crystal & system & method & remark & energy required for removal at the least strongly held site found, any ligands being taken from the surface [eV] \\
\hline
initially bare Ag(111), after adsorbing 4.6 S per nm² & removal of one surface atom as Ag(g), 0.86 nm² cell & rev-vdW-DF2//r²SCAN+rVV10 & not checked against measurements; a rebuilt layer, which a real surface needn't reach; an upper bound & 2.90 \\
diamond(111), with one H on each top C atom, after adsorbing 2.3 O per nm² & removal of one surface atom as C(g), cell area 0.88 nm² & HSE06//r²SCAN+rVV10 & not checked against measurements; an upper bound & 12.67 \\
H-covered Nb(110) at a coverage of 9.8 H atoms/nm², starting from the clean surface & removal of one surface atom as Nb(g), cell area 0.92 nm² & RPBE//r²SCAN+rVV10 & not checked against measurements; an upper bound & 7.93 \\
initially clean Ge(100)-p(2×2) with buckled dimers after adsorption of 9.4 Cl atoms per nm² & removal of one surface atom as GeCl2(g), cell area 1.28 nm² & rev-vdW-DF2//r²SCAN+rVV10 & not checked against measurements; a rebuilt layer, which a real surface needn't reach; an upper bound & 0.61 \\
single-layer MoS$_2$ sheet with 2.9 sulfur atoms removed per square nanometer and 2 O put in place of each & removal of one surface atom as SO2(g), cell area 1.40 nm² & r²SCAN+rVV10 & not checked against measurements; a rebuilt layer, which a real surface needn't reach; an upper bound; this coverage is unstable against its neighbours, or a lower structure was missed & 0.17 \\
initially bare GaN(10-10), after replacing 4.1 N per nm² by 3 F each & removal of one surface atom as GaF3(g), 0.99 nm² cell & RPBE//r²SCAN+rVV10 & not checked against measurements; an upper bound & 1.52 \\
clean GaAs(110) surface after uptake of 11.8 Cl atoms/nm² & removal of one surface atom as AsCl3(g), cell area 1.35 nm² & RPBE//r²SCAN+rVV10 & not checked against measurements; a rebuilt layer, which a real surface needn't reach; an upper bound & 0.63 \\
fluorinated bixbyite Y2O3(111), with 3.1 bridging F per nm², after adsorbing 4.1 HF per nm² & removal of one surface atom as YF3(g), 1.94 nm² cell & HSE06//r²SCAN+rVV10 & not checked against measurements; a rebuilt layer, which a real surface needn't reach; an upper bound & 6.01 \\
initially bare Cu2O(111), after adsorbing 0.8 HCl per nm² & removal of one surface atom as CuCl(g), 1.24 nm² cell & r²SCAN+rVV10 & not checked against measurements; a rebuilt layer, which a real surface needn't reach; an upper bound; its electronic state is in doubt & 3.73 \\
Br-covered Ir(100) at a coverage of 6.8 Br atoms/nm², starting from the clean surface & removal of one surface atom as IrBr3(g), cell area 1.18 nm² & r²SCAN+rVV10 & not checked against measurements; an upper bound & 8.43 \\
initially bare Si(111), with adatoms and rest atoms (2×2), after adsorbing 7.8 HCl per nm² & removal of one surface atom as SiCl4(g), 1.53 nm² cell & rev-vdW-DF2//r²SCAN+rVV10 & not checked against measurements; a rebuilt layer, which a real surface needn't reach; an upper bound & 1.39 \\
initially bare Mo(211), after adsorbing 2.1 Br per nm² & removal of one surface atom as Mo(g), 0.97 nm² cell & rev-vdW-DF2//r²SCAN+rVV10 & not checked against measurements; an upper bound; its electronic state is in doubt; r2SCAN+rVV10's magnetism here may be an artefact & 7.81 \\
initially clean amorphous Al$_2$O$_3$ after adsorption of 9.9 HBr/nm² & removal of one surface atom as H2O(g), cell area 1.11 nm² & RPBE//r²SCAN+rVV10 & not checked against measurements; a rebuilt layer, which a real surface needn't reach; an upper bound; one patch of a glass that a learned potential made & 1.59 \\
clean TiN(100) surface after uptake of 16.8 S atoms/nm² & removal of one surface atom as Ti(g), cell area 0.71 nm² & r²SCAN+rVV10 & not checked against measurements; a rebuilt layer, which a real surface needn't reach; an upper bound; the slab may be too thin & 10.71 \\
Br-for-H exchanged 4H-SiC(0001) (9.2 per nm²) starting from one H on every top Si & removal of one surface atom as SiBr4(g), cell area 0.98 nm² & HSE06//r²SCAN+rVV10 & not checked against measurements; a rebuilt layer, which a real surface needn't reach; an upper bound; on the hexagonally stacked one of this polytype's two terraces & 3.55 \\
tetragonal SrTiO$_3$(001) surface with TiO$_2$ termination, bare to begin with, plus 9.9 adsorbed HCl per nm² & removal of one surface atom as H2O(g), cell area 1.21 nm² & RPBE//r²SCAN+rVV10 & not checked against measurements; a rebuilt layer, which a real surface needn't reach; an upper bound & 1.05 \\